Simulation summary

At the rev-vdW-DF2 level, Y4AsP2Se [P2/m] (+1.5% biaxial strain in the (001) plane) shows a mean atomic volume of 23.7 Å3/atom.
At the PBEsol level, InGaAl2N4 [P-42m] (under 5 GPa pressure) shows a mean atomic volume of 11.5 Å3/atom.